DFT results

r2SCAN run on monoclinic sodium thallium thulium fluoride (NaTl2TmF6) in C2/m, #12 finished: field gradient Vzz (Na) = 0.109 ×10²¹ V/m², field gradient's asymmetry (Na) = 0.47, quadrupole coupling size (Na) = 0.273 MHz, highest NQR line (Na) = 0.141 MHz, field gradient Vzz (Tl) = -1.92 ×10²¹ V/m², field gradient's asymmetry (Tl) = 0.26
r2SCAN+rVV10 run on FrLiMnSe2 in I-4m2 finished: nearest neighbours (Li–Se) = 2.55 Å, nearest neighbours (Mn–Se) = 2.55 Å, nearest neighbours (Fr–Se) = 3.80 Å
r2SCAN run on orthorhombic Zr3Mn intermetallic in Immm, #71 finished: states at the Fermi level per eV per atom of its element (Zr 4d) = 0.94, states at the Fermi level per eV per atom of its element (Mn 3d) = 0.39
r2SCAN shifted to the HSE06 gap + SOC run on monoclinic bismuth gallium aluminum selenide (BiGa2AlSe6) in C2/c, #15 finished: refractive index at long wavelengths = 2.70, electronic permittivity = 7.29, refractive index at 589 nm = 3.27, birefringence at long wavelengths = 0.280, birefringence at 589 nm = 0.846, onset of direct absorption at 1 per μm = 2.02 eV
r2SCAN run on trigonal La2Pd6Zn intermetallic in P-3m1, #164 finished: formation energy = -0.8 eV/atom
r2SCAN run on tetragonal Mg2In9Sn intermetallic in P4/mmm, #123 finished: interband ε2 (3 eV) = 4.2, interband ε2 (5 eV) = 0.94
r2SCAN run on Al2HfO5 in Cmcm finished: distance to the next valence band = 0.20 eV
r2SCAN run on orthorhombic silver titanium sulfide (Ag8TiS6) in Pmn21, #31 finished: distance to the next valence band = 0.00 eV
r2SCAN run on orthorhombic potassium lithium oxide (KLiO) in Pnma, #62 finished: electron effective mass = 0.49 m_e
r2SCAN+rVV10 run on Mg2I3Br in C2/m finished: mean Bader charge (Mg) = 1.69 e, mean Bader charge (I) = -0.83 e, mean Bader charge (Br) = -0.88 e
r2SCAN run on Cu4AgBi in F-43m finished: reflectance (450 nm) = 55 %, reflectance (550 nm) = 62 %, reflectance (633 nm) = 68 %, reflectance (650 nm) = 68 %
r2SCAN+rVV10 run on tetragonal barium ruthenium germanide (BaRuGe) in P4/nmm, #129 finished: states at the Fermi level per eV per atom of its element (Ba 5d) = 0.49, states at the Fermi level per eV per atom of its element (Ru 4d) = 0.38, states at the Fermi level per eV per atom of its element (Ge 4s) = 0.011, states at the Fermi level per eV per atom of its element (Ge 4p) = 0.19
r2SCAN+rVV10 run on Sb2OS2 in Cmc21 finished: hole mass (along b) = 0.28 m_e, hole mass (along a) = 0.49 m_e, hole mass (along c) = 0.86 m_e
r2SCAN run on orthorhombic zirconium palladium nitride (Zr4PdN2) in Cmcm, #63 finished: bulk modulus = 186 GPa
r2SCAN+U run on tetragonal Rb2MnF4 (rubidium tetrafluoromanganate(II)) in I4/mmm, #139 finished: Neel temperature = 33 K, mean field temperature = 81 K, Curie Weiss temperature = -84 K, magnon bandwidth = 8.3 meV, fastest magnon speed = 3.8 km/s [expt.: Néel temperature 38 K]
HSE06 run on monoclinic cesium rubidium zinc germanide (Cs3RbZn2Ge2) in Pm, #6 finished: calculated least direct gap = 0.84 eV, calculated band gap with spin-orbit coupling = 0.84 eV